DFT-r2SCAN predicts that a (11-20) slab of AlSi<sub>3</sub>C<sub>3</sub>N (R3m) has a surface formation energy of 2.92 J/m2.